Computed values

Formula; Case; Method; Remark; Result
reaction MoCp(CO)2(NO)* → Mo(cyclo[CCHCHCHCH])(CO)2(NO)* + H* on Mo(110) precovered with 6.8 O per nm²; in-plane cell area 1.75 nm²; harmonic transition-state theory on rev-vdW-DF2; "this method missed its lab check on clean surfaces' barriers; an adsorbed state may be short-lived; the barrier may be too high, as the path starts above the reactants' lowest state; may be too fast, as any rise to the separated fragments isn't counted"; "log₁₀ of the forward rate constant kf (s⁻¹) at 200 °C -4.5; log₁₀ of the forward rate constant kf (s⁻¹) at 300 °C -1.3; log₁₀ of the forward rate constant kf (s⁻¹) at 400 °C 0.9"
reaction Al(CH3CH(CH2)CH3)3I* → Al(CH3CH(CH2)CH3)3* + I* on Al/Cu-terminated θ-CuAl2(101); -; harmonic transition-state theory on r2SCAN+rVV10//rev-vdW-DF2; "the same calculation in rev-vdW-DF2 missed its lab check on barriers; no saddle was found on the path"; "log₁₀ of the forward rate constant kf (s⁻¹) at 200 °C 12.0; log₁₀ of the forward rate constant kf (s⁻¹) at 300 °C 12.4; log₁₀ of the forward rate constant kf (s⁻¹) at 400 °C 12.7; log10 of the site-normalized backward rate constant in s⁻¹ at unit coverages, 300 °C 9.2"
reaction Rh(C2H4)2(Cp)* → Rh(cyclo[CCHCHCHCH])(C2H4)2* + H* on Rh(111) precovered with 7.6 CO per nm²; in-plane cell area 1.57 nm²; harmonic transition-state theory on optB88-vdW//rev-vdW-DF2; "the same calculation in rev-vdW-DF2 missed its lab check on clean surfaces' barriers; may be too fast, as any rise to the separated fragments isn't counted"; "log₁₀ of the forward rate constant kf (s⁻¹) at 200 °C 4.9; log₁₀ of the forward rate constant kf (s⁻¹) at 300 °C 6.3; log₁₀ of the forward rate constant kf (s⁻¹) at 400 °C 7.4"
elementary step CH₃CH₂I* → CH₂CH₂I* + H* on Ru(0001) precovered with 1.9 cyclopentadienyl groups per nm²; in-plane cell area 1.59 nm²; harmonic transition-state theory on optB88-vdW//rev-vdW-DF2; "the same calculation in rev-vdW-DF2 missed its lab check on clean surfaces' barriers; the saddle is mainly another motion than the bond's breaking; may be too fast, as any rise to the separated fragments isn't counted; a reactant or product has no intact minimum; further bonds break past the saddle"; "log₁₀ of the forward rate constant kf (s⁻¹) at 200 °C 12.2; log₁₀ of the forward rate constant kf (s⁻¹) at 300 °C 12.4; log₁₀ of the forward rate constant kf (s⁻¹) at 400 °C 12.5"